Simulation summary

antiperovskite Ba3SnO (Pm-3m), (211) surface by r2SCAN+rVV10 => surface energy 0.71 J/m²
Li2RhIn(110) surface (No. 216) by r2SCAN+rVV10 => surface energy 1.19 J/m²
AcMg2Ga2(100) surface (No. 123) by r2SCAN => surface energy 1.11 J/m²
ScAu4(231) surface (No. 87) by r2SCAN => surface energy 1.25 J/m²
Sc2Au(100) surface (No. 62) by LDA => surface energy 1.58 J/m²
ordered ZnTe0.0625S0.9375(321) surface (No. 217) by r2SCAN => surface energy 0.76 J/m²
LiSn3(213) surface (No. 139) by r2SCAN+rVV10 (remark: perhaps lowered by a distortion) => surface energy 0.49 J/m²
inverse perovskite Ba3PbO(110) surface, terminated at a different atomic plane by r2SCAN+rVV10 => surface energy 0.95 J/m²
ordered Hf0.5Zr0.5Os(100) surface (No. 225) by r2SCAN => surface energy 2.82 J/m²
ScAu2In(331) surface (No. 225) by r2SCAN => surface energy 1.09 J/m²
SrIr2Si2(001) surface (No. 139), terminated at a different atomic plane by r2SCAN+rVV10 => surface energy 1.39 J/m²
AlSi31(310) surface (No. 217) by r2SCAN => surface energy 1.58 J/m²
Heusler Cu2ZrAl(221) surface by r2SCAN+rVV10 => surface energy 2.15 J/m²
Sr2CuO2I(10-17) surface (No. 166) by r2SCAN+rVV10 => surface energy 0.59 J/m²
Zn16OS15(321) surface (No. 217) by r2SCAN => surface energy 0.81 J/m²
Sr2CuO2Cl(10-17) surface (No. 166) by r2SCAN+rVV10 => surface energy 0.73 J/m²
LaOs4B4 (P42/n), (100) surface by r2SCAN+rVV10 => surface energy 2.75 J/m²
GeSi31(111) surface (No. 217) by r2SCAN (remark: may be polar) => surface energy 1.67 J/m²
ordered ZnSe0.0625S0.9375(321) surface (No. 217) by r2SCAN => surface energy 0.80 J/m²
Ba2AgO2Cl(10-17) surface (No. 166) by r2SCAN => surface energy 0.47 J/m²
ThMg2Si2(110) surface (No. 123) by r2SCAN => surface energy 1.22 J/m²
ZrCu2Zn(211) surface (No. 225) by r2SCAN+rVV10 => surface energy 2.11 J/m²
AlB2-type HfB2 (P6/mmm), (10-12) surface by r2SCAN+rVV10 => surface energy 3.97 J/m²
Ce2AsSe(110) surface (No. 123) by r2SCAN+rVV10 => surface energy 0.85 J/m²